At the r2SCAN+rVV10 level, KMn4As3 (P4/mmm) shows a heat of formation of -0.6 eV/atom.